Calculated properties

| compound | symmetry | system | functional | remark | result |
|---|---|---|---|---|---|
| monoclinic AuPS₂ | Pm, monoclinic | 2D slab, number of layers: 3 | DFT (r2SCAN) | doubtful | CBM depth below vacuum 4.03 eV |
| monoclinic GdMnO₈Sb₂ | P2, monoclinic | - | HISS | - | total magnetic moment per atom 0.92 μ_B/atom |
| MgZnGa6 | P4/mmm | - | hybrid DFT (HSE06) | - | D(E) averaged from about 0.4 eV below to about 0.4 eV above EF 0.330 states/eV per atom |
| Ag5Sn | R32 | Mg substituting for Ag (next to 10 Ag and 2 Sn), 1 in 20 | hybrid DFT (HSE06) | doubtful | energy of substitution -0.52 eV |
| tetragonal Ti₅Se₄ (titanium selenide) | I4/m, tetragonal | Hf_Ti center (7-fold site), 1-in-15 replacement | DFT (r2SCAN) | - | D(E) averaged from about 0.4 eV below to about 0.4 eV above EF 0.733 states/eV per atom |
| orthorhombic CdCsRbSnTe₄ | I222, orthorhombic | - | hybrid DFT (HSE06) | - | alloy formation enthalpy from the I4̄2m parent compounds Rb₂CdSnTe₄ and Cs₂CdSnTe₄ 2.715 meV per atom |
| monoclinic TiNbSi₄ (titanium niobium silicide) | C2/m, monoclinic | - | PET-OMAD-S (machine-learned potential) | - | atomic volume 14.3 Å³ per atom |
| orthorhombic Cr-Co-Ir compound Cr₉CoIr₂ | Immm, orthorhombic | - | DFT (PBEsol) | - | atomic volume 11.7 Å³ per atom |